Calculated properties

r²SCAN predicts that molybdenum on the vanadium site in trigonal BaRuV2O8 (P-3m1) (1 of 6 replaced) has a near-Fermi-level density of states (DOS, window half-width ≈ 0.4 eV) of 0.211 states/eV per atom, a spin polarisation of the electronic states near the Fermi level of -96.43 %, a net spin magnetization integrated over the cell of 5 Bohr magnetons and a largest local spin magnetic moment μ_spin of 1.038 Bohr magnetons.

r2SCAN+rVV10 gives neutral nickel on the zirconium site (6-fold site) in monoclinic Zr10NiSnSb4 (C2) (32-atom host supercell) a near-Fermi-level density of states (DOS, window half-width ≈ 0.4 eV) of 0.848 states/eV per atom.

r²SCAN gives arsenic on the aluminum site in 211 MAX phase Ta2AlC (1 of 8 replaced) a near-Fermi-level density of states (DOS, window half-width ≈ 0.4 eV) of 0.357 states/eV per atom.

rMS-RPBEl gives antimony on the bismuth site in tetragonal BaPd4BiP2 (P4/mmm) (1 of 4 replaced) a near-Fermi-level density of states (DOS, window half-width ≈ 0.4 eV) of 0.597 states/eV per atom.

r²SCAN predicts that gallium on the germanium site in tetragonal SrRuFeGe2 (I-4m2) (with 10% gallium) has a near-Fermi-level density of states (DOS, window half-width ≈ 0.4 eV) of 0.498 states/eV per atom, a spin polarisation of the electronic states near the Fermi level of -24.21 %, a net spin magnetization integrated over the cell of 10.63 Bohr magnetons and a largest local spin magnetic moment μ_spin of 2.471 Bohr magnetons.

HISS predicts that neutral interstitial nitrogen in hexagonal Y4GaN3 (P6_3/mmc) (48-atom host supercell) has a near-Fermi-level density of states (DOS, window half-width ≈ 0.4 eV) of 0.200 states/eV per atom.

vdW-DF-C09 predicts that silicon on the carbon site in hexagonal V4SnC2Se (P-6m2) (1 of 8 replaced) has a near-Fermi-level density of states (DOS, window half-width ≈ 0.4 eV) of 0.717 states/eV per atom.

GGA-PBEsol gives a neutral iron vacancy in tetragonal Zr4FeCu3 (P4/mmm) (32-atom host supercell) a near-Fermi-level density of states (DOS, window half-width ≈ 0.4 eV) of 1.015 states/eV per atom, a spin polarisation of the electronic states near the Fermi level of 1.73 %, a net spin magnetization integrated over the cell of 0.577 Bohr magnetons and a largest local spin magnetic moment μ_spin of 0.875 Bohr magnetons.